Task: estimate the rev-vdW-DF2//r2SCAN+rVV10 result for the reaction N-H* + N-Si(NH2)3* → (N)2Si(NH2)2* + NH3 (condensation; following N-H* + SiCl4 → N-SiCl3* + HCl and then N-SiCl3* + NH3 → N-SiCl2(NH2)* + HCl and then N-SiCl2(NH2)* + NH3 → N-SiCl(NH2)2* + HCl and then N-SiCl(NH2)2* + NH3 → N-Si(NH2)3* + HCl; the grafted Si is bonded to one NH of the surface) on β-Si3N4(0001) with 6.0 NH2 and 6.0 NH per nm² (1.50 nm² cell) (remark: not checked against measurements; includes a rearrangement after desorption; the by-product is still bonded).
Answer: desorption energy of the gaseous product -1.10 eV